DFT results

Q: What does optB88-vdW//r²SCAN+rVV10 give for the reaction O-[C6H11]* + MoCl5 → O-MoCl4* + [C6H11]Cl at a full inhibitor layer of 3-hexyne (bound by hexyne + H* → C6H11*; 2.5 per nm²) on amorphous HfO2 with 6.7 OH per nm² (1.19 nm² cell) (remark: not checked against measurements; an unconfirmed saddle; one patch of a glass that a learned potential made; the adsorbed precursor is ionized, so this holds only at about one per cell)?
A: The activation barrier (from the adsorbed state) is 1.31 eV.

Task: estimate the r²SCAN+rVV10 result for the etch step (*Si)(*SiH)2SiH + H2O(g) → (*Si)(*SiH)2Si(OH) + H2(g) (H2O replacing H) on Si(110), with one H on each top Si atom (1.25 nm² cell) (remark: this method missed its lab check on barriers).
Answer: activation barrier (from the adsorbed state) 1.50 eV, transition-state energy (relative to the separated reactants) 1.37 eV, reverse barrier (from the adsorbed products) 2.03 eV and overall barrier (largest rise from any state to a later one, desorption included) 1.50 eV

Q: What does HSE06-D3(BJ)//r²SCAN+rVV10 give for the reaction CHO2* + H* → HCOOH at a full inhibitor layer of HCOOH (bound by HCOOH + OH* → CHO2* + H2O; 4.5 per nm²) on amorphous Al2O3 film surface with an areal OH density of 7.2/nm² (surface cell area 1.11 nm²) (remark: r2SCAN+rVV10 missed its lab check on layers' densities and losses; one patch of a glass that a learned potential made; other bonds change too; the slab has a lower form)?
A: The activation barrier is 1.13 eV, the reaction energy (to the adsorbed products) is 1.01 eV, the reaction energy (to the separated products) is 1.52 eV and the desorption energy of the gaseous product is 0.51 eV.

Q: What does HSE06-D3(BJ)//r²SCAN+rVV10 give for the reaction O-SnMe(NMe2)2* + H2O → O-SnMe(NMe2)(OH)* + HNMe2 (co-reactant's ligand exchange; following O-H* + SnMe(NMe2)3 → O-SnMe(NMe2)2* + HNMe2; the grafted Sn is bonded to two O of the surface) on OH-covered a-InGaZnO4 with 6.9 OH nm⁻² (1.16 nm² supercell) (remark: r2SCAN+rVV10 missed its lab check on barriers; a higher saddle may lie on the way; one patch of a glass that a learned potential made)?
A: The activation barrier (from the adsorbed state) is 0.71 eV, the transition-state energy (relative to the separated reactants) is -0.20 eV, the reverse barrier (from the adsorbed products) is 0.55 eV and the overall barrier (largest rise from any state to a later one, desorption included) is 0.71 eV.

Q: What does RPBE//r²SCAN+rVV10 give for the reaction SiHCl3(g) → SiHCl2* + Cl* (dissociative adsorption; the two halves go to the two atoms of one dimer) at whichever two nearby dimer atoms give the lowest path (bare Ge and bare Ge) on adsorbate-free Ge(001)-(2×1) (2.56 nm² supercell) (remark: r2SCAN+rVV10 missed its lab check on barriers)?
A: The activation barrier (from the adsorbed state) is 0.42 eV, the transition-state energy (relative to the separated reactants) is 0.67 eV, the reverse barrier is 1.32 eV and the overall barrier (largest rise from any state to a later one) is 0.67 eV.

Task: estimate the RPBE//r²SCAN+rVV10 result for the etch step (*Ge)2(*SiF)GeF → the surface without it + GeF2(g) (GeF2 leaving, with its neighbour's F) on Si0.5Ge0.5(100)-(2×1), with one F on each dimer atom (1.22 nm² supercell) (remark: r2SCAN+rVV10 missed its lab check on barriers; for the first to leave a perfect terrace; one random arrangement of the alloy).
Answer: activation barrier 3.77 eV, reverse barrier (from an intermediate) 0.74 eV and overall barrier (largest rise from any state to a later one, desorption included) 3.77 eV

Q: What does HSE06-D3(BJ)//r²SCAN+rVV10 give for the reaction [C2H3O2]* + Ru(acac)2(CO)2 → [C2H3O2]Ru(acac)2(CO)* + CO (Ru(acac)2(CO)2 = bis(acetylacetonato)dicarbonylruthenium) at a full inhibitor layer of acetic acid (bound by AcOH + OH* → C2H3O2* + H2O; 3.4 per nm²) on amorphous SiO2 film surface with an areal OH density of 4.1/nm² (surface cell area 1.45 nm²) (remark: not checked against measurements; an unconfirmed saddle; crowded by its periodic images; one patch of a glass that a learned potential made; the slab has a lower form)?
A: The activation barrier (from the adsorbed state) is 2.30 eV.

Q: What does r²SCAN+rVV10 give for the reaction nPrCOOH → C4H7O2* + H* (by O-H scission, opening one of the surface's Si-N bonds; nPrCOOH = butanoic acid) on a-Si3N4 surface bearing 4.3 NH2 groups and 4.3 NH groups per nm² (surface cell area 1.16 nm²) (remark: this method missed its lab check on barriers; its edge-sharing tetrahedra may be unusually reactive; one patch of a glass that a learned potential made; the slab has a lower form)?
A: The activation barrier (from the adsorbed state) is 0.39 eV and the transition-state energy (relative to the separated reactants) is -0.74 eV.

Task: estimate the rev-vdW-DF2//r²SCAN+rVV10 result for the reaction OH* + aniline → NHPh* + H2O on amorphous TiO2 with 4.1 OH per nm² (1.46 nm² cell) (remark: r2SCAN+rVV10 missed its lab check on barriers; one patch of a glass that a learned potential made).
Answer: activation barrier (from the adsorbed state) 1.05 eV and transition-state energy (relative to the separated reactants) -0.07 eV

Task: estimate the rev-vdW-DF2//r²SCAN+rVV10 result for the etch step *NbBr + *Br → NbBr2(g) (the Nb is an adatom, and takes Br from the terrace) on Nb(110) at a terrace loading of 3.3 Br/nm² (1.23 nm² supercell) (remark: not checked against measurements).
Answer: activation barrier 0.03 eV and reverse barrier (from the adsorbed products) 0.13 eV

Q: What does optB88-vdW//r²SCAN+rVV10 give for the reaction [C6H4N3]* + MoCl5 → Cl* + [C6H4N3]MoCl4* at a full inhibitor layer of benzotriazole (bound by benzotriazole → C6H4N3* + ½ H2; 5.0 per nm²) on pristine TiN(100) (surface cell area 1.78 nm²) (remark: not checked against measurements; a structure isn't fully relaxed; from a constrained structure, not a true saddle; its electronic state is in doubt; the adsorbed precursor is ionized, so this holds only at about one per cell)?
A: The activation barrier (from the adsorbed state) is 6.65 eV.

Task: estimate the ωB97M-V//r²SCAN+rVV10 result for the ligand transfer F* + SiCl3(CH3) → Cl* + SiFCl2(CH3), which hands Cl to a top Zn atom (originally bonded to 4 F and 1 O) on (10-10) surface of fluorinated wurtzite-type ZnO, 11.9 F atoms/nm² (1.34 nm² supercell) (remark: r2SCAN+rVV10 missed its lab check on barriers; the surface is metastable, as it has a lower form).
Answer: activation barrier (from the adsorbed state) 0.58 eV, transition-state energy (relative to the separated reactants) -0.02 eV, reverse barrier (from the adsorbed products) 1.01 eV and overall barrier (largest rise from any state to a later one, desorption included) 0.58 eV

Task: estimate the optB88-vdW//r²SCAN+rVV10 result for the reaction O-H* + RuCpEt(CO)2 → O-RuEt(CO)2* + CpH (RuCpEt(CO)2 = dicarbonyl(cyclopentadienyl)(ethyl)ruthenium) on Cu2O(100) with bridging OH at an areal density of 5.6/nm², standing in for copper's native oxide (surface cell area 1.43 nm²) (remark: r2SCAN+rVV10 missed its lab check on barriers; a higher saddle may lie on the way).
Answer: activation barrier (from the adsorbed state) 1.41 eV and transition-state energy (relative to the separated reactants) 0.55 eV

Task: estimate the HSE06-D3(BJ)//r²SCAN+rVV10 result for the etch step Cl2(g) → Cl (held as an anion, near the surface but with no covalent bond to it) + Cl (on 1 Se) (Cl2 breaking its Cl-Cl bond) on monolayer MoSe2 (1.51 nm² cell) (remark: not checked against measurements).
Answer: activation barrier (from the adsorbed state) 1.22 eV, transition-state energy (relative to the separated reactants) 0.89 eV and reverse barrier 0.32 eV

Q: What does r²SCAN+rVV10 give for the reaction HfCp(OMe)3 → Hf(C5H5)(OMe)2* + OMe* (HfCp(OMe)3 = (cyclopentadienyl)trimethoxohafnium) on a-WO3 with 4.1 OH/nm² (W native oxide model) (surface cell area 1.46 nm²) (remark: this method missed its lab check on barriers; a lower path may exist; a structure isn't fully relaxed; one patch of a glass that a learned potential made; other bonds change too; the adsorbed molecule has a nearly broken bond)?
A: The activation barrier (from the adsorbed state) is 0.44 eV.

Task: estimate the rev-vdW-DF2//r²SCAN+rVV10 result for the etch step *CuBr + *Br → CuBr2(g) (the Cu is an adatom, and takes Br from the terrace) on Cu(100) with 1.0 Br per nm² on its terrace (1.01 nm² cell) (remark: not checked against measurements; a higher saddle may lie on the way).
Answer: activation barrier 0.15 eV and reverse barrier (from the adsorbed products) 0.06 eV

Task: estimate the r²SCAN on r²SCAN+rVV10 geometries result for the reaction Si-N + H2O → Si-OH + H-N of one molecule with one Si-N bond in amorphous SiOCN with 11% H (modelled as Si40O40N18C10H14) (at one 1.76 Å bond picked as typical, with the attacked Si bonded to 2 O and 2 N, and the leaving N to 3 Si at angles of 119° and 124° to the bond) (remark: barely checked against measurements; the glass is a bond-switching model; probably about 0.2 eV too low, to judge by coupled cluster on molecules).
Answer: activation barrier (from the molecule's lowest state beside the bond) 2.05 eV

Q: What does HSE06-D3(BJ)//r²SCAN+rVV10 give for the reaction Al(CH3)3(g) → Al(CH3)2* + CH3* (dissociative adsorption; Al(CH3)2 goes to the N atom and CH3 to the Al atom) at two bonded surface atoms (bare Al and bare N) on AlN(10-10) clean surface (1.23 nm² supercell) (remark: r2SCAN+rVV10 missed its lab check on barriers)?
A: The activation barrier (from the adsorbed state) is 0.07 eV, the transition-state energy (relative to the separated reactants) is -3.17 eV and the reverse barrier is 0.17 eV.